Task: estimate the ωB97M-V//ωB97X-D3(BJ) result for the gas-phase dissociative ionization e⁻ + IrCp(NH3) → IrCp⁺ + NH3 + 2 e⁻ (remark: not checked against measurements).
Answer: thermochemical onset at 0 K 7.97 eV

Q: What does r²SCAN+rVV10 give for the reaction 1/2 F2(g) → F(surface) on F/Cu(111) with 1.5 F atoms nm⁻² adsorbed on the originally clean surface (0.66 nm² cell) (remark: this method missed its lab check)?
A: The coverage-averaged reaction energy, 0 → this coverage is -3.19 eV.

Q: What does r²SCAN+rVV10 give for an isolated slab with 8 metal-atom layers built from bulk P42/nmc HfO₂ in the (100) orientation (indexed on a 3.6 × 3.6 × 5.2 Å cell, with 3 × (O replaced by 2 F) on each face per 37 Å² cell) (remark: not checked against measurements; it may have no barrier to the lower form; only metastable)?
A: The mean bond length of F bound to 1 cation (at the face with the lower vacuum level) is 1.88 Å, the mean Bader charge of F bound to 1 cation (at the face with the lower vacuum level) is -0.64 e, the average M–F_2c bond length at the lower-vacuum-level surface is 2.14 angstrom, the mean Bader (AIM) charge per F atom bonded to 2 cations at the face whose vacuum level lies lower is -0.75 e, the average M–O_3c bond length at the lower-vacuum-level surface is 2.04 angstrom and the mean Bader (AIM) charge per O atom bonded to 3 cations at the face whose vacuum level lies lower is -1.29 e.

Task: estimate the PBEsol ΔSCF on r²SCAN+rVV10 geometries result for an F atom (bonded to C; F-C 1.35 Å; one of 2 alike) of intact adsorbed hexafluorobutadiene on bare C54-TiSi2(001) (coverage 0.64 per nm²) (remark: its lab check passed, but had no case like this; the thin slab distorts; the surface is metastable, as it has a lower form; at best metastable, as a reacted form is lower).
Answer: F 1s binding energy (referenced to the Fermi level, calibrated to one measured line) 687.16 eV

Task: estimate the ωB97M-V//ωB97X-D3(BJ) result for the appearance of O⁺ from gaseous SeOF₄ under electron impact (co-products: SeF₄ + 2 e⁻) (remark: not checked against measurements).
Answer: thermochemical onset at 0 K 15.53 eV

Q: What does HSE give for an interstitial nitrogen atom (Nᵢ) in alpha-quartz SiO₂ (charge 0, spin 1/2, about C1 symmetry, nucleus: O with 2 Si at 1.60 to 1.61 Å, 2.65 Å from the atom with the most spin)?
A: The PAW-sphere p spin population of the atom is 0.006 electrons.

Q: What does LC-ωPBE-D3(BJ)/SMD//B3LYP-D4 give for the aqueous cleavage of the In-O bond of In(OH)2(H2O)-OGa(OH)2(H2O) (a cluster model of an oxide of In, Ga, Zn or Sn, such as IGZO or ITO) by HF2⁻ (3 further explicit waters, etchant at 1 mol/L, a path on which the metal first binds the new group) (remark: this method missed its lab check; the metal has fewer neighbors than in many solids, so may react far more easily than its film; the metal may hold too few waters; ωB97M-V's barriers on metals are below measured ones; forms with a further bridge, which can be much lower, were left out)?
A: The Gibbs free energy barrier at 25 °C (largest rise from the reactants or any preceding minimum) is 41.9 kJ/mol and the log10(k_Eyring/s⁻¹) per bond at 25 °C with 1 mol/L etchant is 5.5.

Q: What does r²SCAN-D4//ωB97X-D3(BJ) give for the gas-phase dissociative ionization e⁻ + GeMe(OH)3 → GeMe(OH)2⁺ + OH + 2 e⁻ (remark: not checked against measurements)?
A: The thermochemical onset at 0 K is 11.38 eV.

Task: estimate the r²SCAN-D4//ωB97X-D3(BJ) result for the gas-phase dissociative ionization e⁻ + Ru(Me-amd)2 → Ru(Me-amd)⁺ + Me-amd + 2 e⁻ (Me-amd: N,N'-dimethylacetamidinato) (remark: not checked against measurements).
Answer: thermochemical onset at 0 K 10.07 eV

Q: What does B2GP-PLYP-D3(BJ)//ωB97X-D3(BJ) give for the gas-phase dissociation Sn(hmds) → Sn + hmds (hmds: bis(trimethylsilyl)amido) (remark: not checked against measurements; an atom's spin-orbit lowering may be too small)?
A: The BDE at 0 K is 3.44 eV.

Task: estimate the ωB97M-V without VV10//ωB97X-D3(BJ) result for gaseous Te(NCO)2 (name: bis(isocyanato)tellurium) (remark: not checked against measurements).
Answer: average static electronic dipole polarizability 12.0 Å³

Task: estimate the ωB97X-D3(BJ) result for gaseous SiH3(NSi2H6)⁺ (doublet, cation of: trisilylamine (TSA)).
Answer: zero-point vibrational energy (ZPVE) 2.215 eV

Task: estimate the LAK on r²SCAN geometries result for an O atom (neighbours Zn at 2.02 Å (which has 4 O), In at 2.08 Å (5 O), In at 2.12 Å (5 O), In at 2.32 Å (6 O); 2.94 Å from the defect) at an O vacancy holding one H (charge +1; as H on metal; the missing O was bonded to 4 In; nearest metals In at 2.1 Å, In at 2.2 Å, In at 2.8 Å, Zn at 3.2 Å and In at 3.2 Å) in amorphous In-Zn oxide (In:Zn = 1:1) (remark: such values missed their lab check; a learned potential made the glass; includes a lasting rearrangement of the glass).
Answer: oxygen-17 quadrupolar coupling C_Q -2.27 MHz and η_Q 0.57

Q: What does B2GP-PLYP-D3(BJ)//ωB97X-D3(BJ) give for the appearance of F⁺ from gaseous WF₂(OH) under electron impact (co-products: WF(OH) + 2 e⁻) (remark: not checked against measurements; a ground state's spin is unsure)?
A: The thermochemical onset at 0 K is 22.64 eV.

Q: What does r²SCAN on r²SCAN+rVV10 geometries give for intact adsorbed acetone on bare NiAl(110) (coverage 1.08 per nm²)?
A: The work function after adsorption is 4.28 eV.

Task: estimate the PBE0-D3(BJ) result for the gas-phase reaction AlI3 + H2S → AlI2(SH) + HI.
Answer: modulus of the imaginary harmonic frequency of the transition structure 150 cm⁻¹, R_TS(S-H) for bond breaking 2.254 angstrom, R_TS(Al-I) for bond breaking 2.954 angstrom, I···H separation in the TS structure for the nascent bond 1.666 angstrom and Al···S separation in the TS structure for the nascent bond 2.227 angstrom